DFT results

Compound & Symmetry & Case & Method & Remark & Result \\
\hline
trigonal SmLi$_3$Sb$_2$ & P$\bar{3}$m1, trigonal & native Li interstitial (Li$_{\mathrm{i}}$), in the growth that favours it most & r2SCAN with HSE06 band edges & - & formation energy E$_f$ of the defect with charge +1 for a Fermi level at the top of the valence band 0.54 eV; formation energy E$_f$ of the defect with charge 0 for a Fermi level at the top of the valence band 0.61 eV \\
tetragonal In$_2$Ba$_3$O$_5$F$_2$ & I4/mmm, tetragonal & (001) surface plane, F-terminated, with Ba beneath, from the bulk band edges & DFT (r2SCAN) & - & electron affinity 0.98 eV \\
tetragonal SnF$_4$ & I4/mmm, tetragonal & Ga at the Sn position (Ga$_{\mathrm{Sn}}$), in the growth that favours it most & r2SCAN+rVV10 with HSE06 band edges & further charges may be stable & formation energy (E$_F$ = E$_g$/2) 1.24 eV \\
Mg2OSe & Pmmn & Se vacancy & DD-RSH-CAM & - & ε(+/2+) − E$_v$ 2.18 eV; E$_c$ − ε(+/2+) 2.10 eV; ε(0/+) − E$_v$ 2.72 eV; E$_c$ − ε(0/+) 1.56 eV; ε(2-/0) − E$_v$ 3.85 eV; E$_c$ − ε(2-/0) 0.43 eV \\
LaCu$_{0.375}$Ga$_{0.625}$O$_3$ & R$\bar{3}$c, rhombohedral & random-alloy phase & DFT (r2SCAN) & The cell didn't keep the structure that is given, since the atoms of one kind of site moved 0.19 Å together, so its values are those of a distorted form & ΔE$_{mix}$ 15.3 meV atom⁻¹; enthalpic interaction parameter 0.327 eV per shared site; net spin moment m$_s$ 0.00 Bohr magnetons per atom; calculated density 7.19 g cm⁻³; relative volume deviation from Vegard's law 0.6 % \\
rutile TiO$_2$ & P4$_2$/mnm, tetragonal & vacancy-H pair (Vac$_{\mathrm{Ti}}$–H$_{\mathrm{i}}$) & DFT (r2SCAN) & sensitive to the host's soft mode; the host may rearrange around v_Ti–H_i(+1) & ε(3-/+) − E$_v$ 0.26 eV \\
BiZnSr₂P & P2₁/m & (1 0 -1)-oriented surface, outermost layer Bi, subsurface Sr & r2SCAN+rVV10 & - & isotropic surface stress f (tensile positive) -0.6 N/m \\
β-Si3N4 & P63/m & vacancy of N next to interstitial H & DFT (r2SCAN) & - & metastable ε(+/2+) − E$_v$ 1.60 eV; metastable ε(2-/-) − E$_v$ 2.95 eV \\